First-principles data

DFT-LDA predicts that NpRh2Ge2 [I4/mmm, No. 139] has a net magnetic moment μ of 0.80 μ_B/atom.